Computed values

bare β-Ga2O3(010), S atom (in SH; bonded to H, and to 2 Ga of the surface) of reacted H2S (split into SH (on Ga) and H (on O)), coverage 0.73 per nm² / HSE06 ΔSCF on r2SCAN+rVV10 geometries (remark: its lab check passed, but had no case like this; the surface is metastable, as it has a lower form; other products may be lower) / S 2p3/2 BE (vs. E<sub>vac</sub> of the adsorbate-free surface, one-point calibration to experiment) 169.00 eV